{"compound": "bare W(110) slab", "system": "reaction [C4H9S]* + AlEt3 → Et* + [C4H9S]AlEt2 (AlEt3 = triethylaluminium) at a full inhibitor layer of butanethiol (bound by BuSH → C4H9S* + ½ H2; 6.1 per nm²), less one molecule per cell,, 1.48 nm² supercell, gas pressure 10 Pa", "method": "transition-state theory on rev-vdW-DF2//r²SCAN+rVV10", "remark": "not checked against measurements; from a constrained structure, not a true saddle; its electronic state is in doubt; the reference layer relaxed to a lower form; the separated products may be too high; with estimated vibrations", "log10 of the net rate per site in s⁻¹, ignoring competing reactions (150 °C)": -14.4, "log10 of the net rate per site in s⁻¹, ignoring competing reactions (250 °C)": -11.3, "log10 of the net rate per site in s⁻¹, ignoring competing reactions (350 °C)": -9.9}